With HSE, we obtain for Ca3Bi2 (space group R-3c) a computed smallest direct gap of 1.24 eV.
Calculations on La2Fe2Ga2C (space group C2/m) with r²SCAN yield a heat of formation of -0.36 eV atom⁻¹.
With r²SCAN, we obtain for Ru7B6P (space group P-6) a crystallographic density D_x of 9.03 g/cm^3, a formation energy ΔE_cp relative to the most competing phases of 35 meV per atom, a cohesive energy per atom of 6.40 eV atom⁻¹ and a DOS(E_F) of 0.31 per eV per atom.
With r²SCAN, we obtain for Na3Tl4Bi3 (space group Cmmm) a magnetic moment of 0.00 μB per atom.
With r2SCAN+rVV10, we obtain for Zr2AsF2 (space group P-3m1) a heat of formation of -2.33 eV atom⁻¹.
Calculations on Tl3AlTe3 (space group P-1) with HSE yield a computed E_g of 1.55 eV.
Calculations on ScInF6 (space group Fm-3m) with r2SCAN0 yield a volume per atom of 16.8 Å³ per atom.
With GGA-PBE, we obtain for AgBaF4 (space group I4/mcm) a heat of formation of -2.53 eV atom⁻¹.